## Zr5Si3B (P6_3/mcm, No. 193)
r2SCAN meta-GGA results
DOS at EF: 0.61 per eV per atom

## Ir2Bi5O12 (C2/m, No. 12)
HSE06 hybrid DFT results
computed smallest direct band-gap energy Eg,dir: 0.37 eV

## Zr4RuRh3 (I4/mmm)
r2SCAN meta-GGA results
reflectivity at 450 nm: 41 %
reflectivity at 550 nm: 42 %
reflectivity at 633 nm: 50 %
reflectivity at 650 nm: 51 %

## ZrTlPS5 (P-1, No. 2)
r²SCAN+rVV10 results
conduction-band effective mass: 1.30 mₑ

## SrBa2F8 (C2/m, No. 12)
r2SCAN meta-GGA results
Ba-site Vzz: 8.39 ×10²¹ V/m²
Ba-site field-gradient asymmetry parameter: 0.25
Ba NQCC (absolute value): 47.9 MHz
highest Ba NQR frequency: 24.2 MHz
Sr-site Vzz: -4.63 ×10²¹ V/m²
Sr-site field-gradient asymmetry parameter: 0.84

## Co4ZrCaP4 (P4/mmm, No. 123)
r2SCAN meta-GGA results
saturation magnetization: 0.26 T
spin polarization at the Fermi level: 5 %

## ZnRhCa3 (Pmmn, No. 59)
r2SCAN meta-GGA results
Rh-site Vzz: 4.77 ×10²¹ V/m²
Rh-site field-gradient asymmetry parameter: 0.44
Zn-site Vzz: -4.72 ×10²¹ V/m²
Zn-site field-gradient asymmetry parameter: 0.29
Zn NQCC (absolute value): 13.9 MHz
highest Zn NQR frequency: 4.11 MHz

## Sr3Co2O6 (C2/c)
r²SCAN+U shifted to the HSE06 gap results
RI at 589 nm (along b): 2.11
refractive index at 589 nm at 33° to the c axis: 2.12
n(589 nm) at 38° from the a axis: 2.41

## PdTlH2Cl8 (P-1, No. 2)
r²SCAN+rVV10 results
magnitude of the Pd spin magnetic moment with spin-orbit coupling: 0.54 μB

## Ag2Se2O7 (P21/c)
r2SCAN meta-GGA results
energy separation between the two highest valence bands: 0.00 eV

## Y4C2TeS (P-6m2, No. 187)
r2SCAN meta-GGA results
modulus of rigidity (G): 66.2 GPa
E: 163 GPa
Poisson's ratio ν: 0.23
D_calc: 5.39 g cm⁻³
modulus of hydrostatic compression: 99.8 GPa
universal anisotropy index A^U: 0.02

## Ti2Nb6Pt (C2/m)
r2SCAN meta-GGA results
DOS at EF: 1.09 per eV per atom

## HfRhAu2 (Pmmn)
r2SCAN meta-GGA results
Hf-site Vzz: 9.64 ×10²¹ V/m²
Hf-site field-gradient asymmetry parameter: 0.75
Hf NQCC (absolute value): 786 MHz
highest Hf NQR frequency: 158 MHz
Rh-site Vzz: 14.0 ×10²¹ V/m²
Rh-site field-gradient asymmetry parameter: 0.38

## BiNiNbO5 (P-1)
r²SCAN+U results
convex hull distance ΔE_hull: 75 meV atom⁻¹
D_calc: 6.36 g cm⁻³
SOC-corrected formation energy: -1.981 eV per atom

## ScNiRhSi2 (I-4m2)
r2SCAN meta-GGA results
small-sphere absorption in water over the 400–700 nm range: 20 μm²/μm³
small-sphere absorption in water over the 700–1350 nm range: 5.1 μm²/μm³

## nevskite (BiSe) (P-3m1)
r²SCAN+rVV10 results
n(Bi 6s) per atom summed over filled states: 1.9
mean energy of the filled bismuth 6s states measured from the Fermi level: -11.08 eV
n(Bi 6p) per atom summed over filled states: 2.6
n(Se 4p) per atom summed over filled states: 4.5
mean energy of the filled selenium 4p states measured from the Fermi level: -3.39 eV